First-principles data

Q: What does r2SCAN+rVV10 with HSE06 band edges give for cubic GaN (110) deposited on CeO<sub>2</sub> (110)?
A: The valence offset (film less substrate) is 1.41 eV and the conduction offset (film less substrate) is 0.937 eV.

Experimentally, the interface of C with HfO2 has a valence band offset of 2.6 eV (C's edge is the higher, 120 C ALD film on H-terminated diamond) and a conduction band offset of 2.7 eV (in size, 120 C ALD film on H-terminated diamond).
Task: estimate the r2SCAN+rVV10 with HSE06 band edges result for cubic C (110) deposited on cubic HfO<sub>2</sub> (110).
Answer: valence offset (film less substrate) 2.96 eV and conduction offset (film less substrate) 2.83 eV

Task: estimate the r2SCAN+rVV10 with HSE06 band edges result for Sb<sub>2</sub>Te<sub>3</sub> (0001) deposited on Cu<sub>2</sub>SiS<sub>3</sub> (010).
Answer: valence offset (film less substrate) 0.506 eV and conduction offset (film less substrate) -1.79 eV

Task: estimate the r2SCAN+rVV10 with HSE06 band edges result for RbLaSe<sub>2</sub> (10-11) deposited on CuInSe<sub>2</sub> (110).
Answer: valence offset (film less substrate) -0.642 eV and conduction offset (film less substrate) 1.49 eV

Q: What does r2SCAN+rVV10 with HSE06 band edges give for P4/nmm Bi2OS2(001) on F-43m GaAs(110), fit 2?
A: The valence offset (film less substrate) is -0.516 eV and the conduction offset (film less substrate) is -0.883 eV.

Task: estimate the r2SCAN+rVV10 with HSE06 band edges result for cubic ZnS (110) deposited on Ca<sub>3</sub>GeO (001).
Answer: valence offset (film less substrate) -2.59 eV and conduction offset (film less substrate) 0.200 eV

Q: What does r2SCAN+rVV10 with HSE06 band edges give for Fm-3m CaF2(111) on R-3m RbTmS2(0001) (remark: 4f levels left out)?
A: The valence offset (film less substrate) is -6.97 eV and the conduction offset (film less substrate) is -0.664 eV.

Task: estimate the r2SCAN+rVV10 with HSE06 band edges result for Tm<sub>2</sub>O<sub>2</sub>S (01-11) deposited on Y<sub>2</sub>O<sub>3</sub> (110) (remark: 4f levels left out).
Answer: valence offset (film less substrate) 1.75 eV and conduction offset (film less substrate) 0.203 eV

Task: estimate the r2SCAN+rVV10 with HSE06 band edges result for RuIn<sub>3</sub> (101) deposited on InP (110).
Answer: valence offset (film less substrate) 0.580 eV and conduction offset (film less substrate) -0.243 eV

Task: estimate the r2SCAN+rVV10 with HSE06 band edges result for BaTe (100) deposited on RbCaF<sub>3</sub> (100).
Answer: valence offset (film less substrate) 4.95 eV and conduction offset (film less substrate) -1.72 eV

Q: What does r2SCAN+rVV10 with HSE06 band edges give for Na<sub>2</sub>Te (111) deposited on ThO<sub>2</sub> (111)?
A: The valence offset (film less substrate) is 2.24 eV and the conduction offset (film less substrate) is -1.07 eV.

Task: estimate the r2SCAN+rVV10 with HSE06 band edges result for tetragonal GeO<sub>2</sub> (100) deposited on LuNbO<sub>4</sub> (010).
Answer: valence offset (film less substrate) -0.852 eV and conduction offset (film less substrate) -2.31 eV

Task: estimate the r2SCAN+rVV10 with HSE06 band edges result for rhombohedral GeTe (11-20) deposited on MgV<sub>2</sub>O<sub>6</sub> (001).
Answer: valence offset (film less substrate) 3.03 eV and conduction offset (film less substrate) -0.249 eV

Task: estimate the r2SCAN+rVV10 with HSE06 band edges result for Ama2 Sr2SnS4(100) on I4/mcm Ba3SiO5(112).
Answer: valence offset (film less substrate) -1.03 eV and conduction offset (film less substrate) -2.39 eV

Q: What does r2SCAN+rVV10 with HSE06 band edges give for PbBrF (001) deposited on Ge (100), fit 4?
A: The valence offset (film less substrate) is -2.93 eV and the conduction offset (film less substrate) is -0.343 eV.

Q: What does r2SCAN+rVV10 with HSE06 band edges give for PbSe (100) deposited on YCuO<sub>2</sub> (11-22)?
A: The valence offset (film less substrate) is 1.33 eV and the conduction offset (film less substrate) is -2.29 eV.